{"formula": "silicon (Si)", "case": "B on a lattice site adjacent to Au on a lattice site, charge +1, spin 1/2, about C3v symmetry, nucleus: Au with 1 B at 2.23 Å and 3 Si at 2.51 Å, part of the defect, 2.23 Å from the atom with the most spin", "xc": "DD-PBE0 on HSE06 geometries", "remark": "transition-metal guests' couplings missed their lab check; sensitive to the k-mesh", "¹⁹⁷Au isotropic hyperfine coupling constant [MHz]": 83.6, "dipolar part T of the ¹⁹⁷Au hyperfine coupling (A∥ = a_iso + 2T) [MHz]": 14.9}